With DFT-PBE, we obtain for Ti$_4$WC$_5$ (R-3m) ((0001) plane strained biaxially by +1.6%) a DOS near E$_F$ (about ±0.2 eV) of 0.273 states/eV per atom, an E$_{strained}$ − E$_{unstrained}$ of 9.078 meV per atom and an average in-plane stress (σ$_{xx}$ + σ$_{yy}$)/2 (tensile > 0) of 8.762 GPa.
Calculations on Li3Cu5O4 (C2) with PBEsol+D3(BJ) (remark: doubtful: it includes the strain energy of another functional's geometry) yield a heat of formation of -0.81 eV/atom.